crystal	symmetry	case	functional	remark	result
amorphous Si3N4, surface groups: 4.3 NH2/nm² + 4.3 NH/nm²	-	reaction N-[C3H7Cl2Si]* + MoCl5 → N-MoCl4* + [C3H7Cl2Si]Cl at a full inhibitor layer of trichloro(propyl)silane (bound by Si(nPr)Cl3 + H* → SiC3H7Cl2* + HCl; 2.6 per nm²), 10 Pa gas pressure, 1.16 nm² cell	transition-state theory on optB88-vdW//r²SCAN+rVV10	not checked against measurements; from a constrained structure, not a true saddle; its edge-sharing tetrahedra may be unusually reactive; one patch of a glass that a learned potential made; the slab has a lower form; with estimated vibrations	log10 of the surface reaction rate constant relative to the adsorbed state, k in s⁻¹, T = 400 °C -18.0
Mo	Im-3m	step along [01-1] (that of faces tilted towards (111)) on the (211) surface, unreconstructed, one layer high, from the vicinal (322) surface with terraces 9.0 Å wide, mean over the Mo atoms with 8 neighbours within 3.25 Å	PBEsol	-	outward displacement from the bulk position normal to the vicinal surface -0.17 Å; average change from bulk in the lengths of bonds to neighboring atoms -3.1 %; centre of the occupied d band (εd − EF) -2.22 eV
Si(111) surface with each topmost Si atom bonded to one H atom	-	etch step (*Si)SiI3 → *SiI + SiI2(g) (SiI2 leaving), simulation cell of 1.15 nm²	transition-state theory on HSE06-D3(BJ)//r²SCAN+rVV10 with a ωB97M-V cluster correction	r2SCAN+rVV10 missed its lab check on barriers	log10(k/s⁻¹) for barrier crossing at 25 °C -13.1; log10(k/s⁻¹) for barrier crossing at 250 °C -1.9; log10(k/s⁻¹) for barrier crossing at 600 °C 4.1
gas-phase dissociative electron attachment e⁻ + SiH3CH2SiH2Me → SiH3CHSiH2CH3 + H⁻	-	parent molecule: 1,3-disilabutane	B2GP-PLYP-D3(BJ)//ωB97X-D3(BJ)	not checked against measurements	minimum energy thermochemically required for the reaction at 0 K 3.61 eV
gas-phase dissociative electron attachment e⁻ + Hdmamp → (CH3)2NCHC(CH3)2OH + H⁻	-	parent molecule: 1-dimethylamino-2-methyl-2-propanol	PBE0-D3(BJ)//ωB97X-D3(BJ)	not checked against measurements	minimum energy thermochemically required for the reaction at 0 K 3.14 eV
RhCl2 + CH3Cl abstraction channel of the gas-phase RhCl3 + CH3 reaction	-	-	ωB97M-V//ωB97X-D3(BJ)	this method missed its lab check on activation energies; a ground state's spin is unsure	transition-state enthalpy at 298 K (relative to the separated reactants, doublet path, step 1 of 2) -83.4 kJ/mol
polar orthorhombic (Pca21) HfO2 with Zr on 25% of the cation sites, with the dopants filling adjacent cation planes in turn, normal to the polar phase's a axis	-	stress-free, Hf24Zr8O64 cell, uniform polarization reversal with oxygen crossing the cation planes, through Pbcm	LDA	the same calculation in r2SCAN+rVV10 missed its lab check; real films switch at far lower fields	intrinsic coercive field for forward switching, from the steepest slope of the energy path 17.2 MV/cm; intrinsic coercive field for backward switching, from the steepest slope of the energy path 17.1 MV/cm
LiNbO3-type lithium tantalate	-	Hf-for-Ta substitution	r2SCAN	-	N_unpaired (q = +3) 0.0; N_unpaired (q = 0) 1; N_unpaired (q = -1) 0.0
wurtzite ZnO with Be on 25% of the cation sites	-	(0001) film at 0% biaxial strain, one quasi-random Zn36Be12O48 cell	r²SCAN+rVV10	not checked against measurements	cell parameter a 3.089 Å; c-axis length 4.976 Å
one Mo atom on free-standing monolayer 1H-NbS2 with one S vacancy in the upper face	-	at the transition state for passing through	rev-vdW-DF2	-	height relative to the layer mid-plane (negative below) 0.37 Å; Bader charge on the Mo atom 0.61 e; Hirshfeld moment on Mo 0.00 μB; net magnetic moment (spin) 0 μB; nearest-neighbour Mo–S distance 2.39 Å; nearest-neighbour Mo–Nb distance 2.60 Å
O interstitial in an amorphous Ga-Zn mixed oxide (Ga:Zn = 1:5 by moles of metal)	-	site where the 0 charge state forms a peroxide anion, each O coordinated to two Zn, at 1.93 and 2.08 Å for one O and 1.94 and 1.98 Å for the other	r2SCAN	a learned potential made the glass; not checked against measurements, and a related check on crystals missed; a single hole may be bound too weakly; one site in one model; includes a lasting rearrangement of the glass; a lower form of another sort isn't counted; the holes would rather be in the valence band	correlation energy U -1.01 eV
strained H/GaN(0001) (ε∥ = +3.0%, H-covered away from the active site)	-	reaction CH3* + H* → CH4(g) (recombinative desorption) at two neighbouring top atoms (Ga-CH3 and Ga-H), 3/4 ML H, 1.11 nm² supercell	r²SCAN+rVV10	not checked against measurements	overall reaction energy, products separated 2.14 eV; ΔE_rxn (adsorbed products, before desorption) 1.84 eV; desorption energy of the gaseous product 0.31 eV